SCAN+rVV10 gives Mn5B2Sn (I4/mcm) a density of states within about 0.4 eV of the Fermi level of 0.530 states/eV per atom, a spin polarisation near the Fermi level of 9.11 % and a largest spin moment on one atom of 2.767 μB. PBEsol gives LaCr4Se8 (R-3m) (no spin) a density of states within about 0.4 eV of the Fermi level of 1.538 states/eV per atom and an energy relative to the ferromagnetic start of 787.9 meV per Cr atom. TM gives tetragonal CaMnRuGe2 (#119) (spin-parallel state) a density of states within about 0.4 eV of the Fermi level of 0.486 states/eV per atom, a spin polarisation near the Fermi level of -11.35 % and a largest spin moment on one atom of 2.852 μB. PBEsol predicts that W4Ge3Si5 (Cm) has a density of states within about 0.4 eV of the Fermi level of 0.174 states/eV per atom. HSE06 gives CeNiAlSn3 (Cmcm) a density of states within about 0.4 eV of the Fermi level of 0.492 states/eV per atom. PBEsol gives tetragonal NbRhPtPd (#99) (at the lattice parameters of CrRhPtPd) a density of states within about 0.4 eV of the Fermi level of 0.813 states/eV per atom. PBEsol gives tetragonal Ba5SrLa2Cd8 (#139) (at the lattice parameters of Ba5SrLa2In8) a density of states within about 0.4 eV of the Fermi level of 0.852 states/eV per atom. LDA gives rhombohedral MnIr3O8 (#166) (-1% [11-20] uniaxial strain) a density of states within about 0.4 eV of the Fermi level of 0.691 states/eV per atom, a spin polarisation near the Fermi level of 0.45 % and a largest spin moment on one atom of 2.802 μB.